Calculated properties

Crystal, Symmetry, System, Functional, Result
HfTaIn4, "P4/mmm, No. 123", -, rev-vdW-DF2, volume per atom 22.6 Å^3/atom
AgCuTl2S4, I-42m, "+3.6% biaxial strain in the (001) plane, other dimensions held", r2SCAN meta-GGA, strain energy E_s 22.35 meV atom⁻¹; half-trace of the in-plane stress tensor (compression negative) 3.819 GPa
Cu2Ag, "Cmcm, No. 63", keeping the Cu2In lattice, DFT (PBEsol), electron-phonon resistivity at 300 K 4.6 micro-ohm cm
Nb2TaMo, "Fm-3m, No. 225", -, DFT (PBEsol), average DOS within approximately ±0.2 eV of the Fermi level 1.063 states/eV per atom; Fermi velocity averaged over the Fermi surface 5.979 10⁵ m/s; G_H 50.10 GPa; VRH Young's modulus 139.3 GPa; elastic stiffness c11 316.1 GPa; elastic stiffness c12 158.5 GPa